First-principles data

According to PET-MAD-S 1.6 (machine-learned potential), trigonal NaInSiF₆ (space group P312) has a G_H of 6.92 GPa, an isotropic Young's modulus in the Voigt–Reuss–Hill (VRH) scheme of 19.24 GPa, a single-crystal elastic constant C11 of 45.09 GPa, a single-crystal elastic constant C12 of 33.73 GPa, a single-crystal elastic constant C13 of 19.17 GPa and a single-crystal elastic constant C33 of 35.20 GPa.